Calculated properties

Task: estimate the r2SCAN result for monoclinic NiPd<sub>5</sub>Ag<sub>2</sub> intermetallic (P2/m, monoclinic).
Answer: mean atomic volume 15.1 A^3/atom